## zinc blende Al0.67Sc0.33N with Zn on 8.33% of the cation sites and Hf on 8.33% of the cation sites, stress-free, one quasi-random Al24Sc16Hf4Zn4N48 cell
HSE06 on r2SCAN+rVV10 geometries results
remark: not checked against measurements
VBO vs. wurtzite phase, anion-site alignment: 0.10 eV
CBM offset from the wurtzite phase with alignment at the anions: -0.34 eV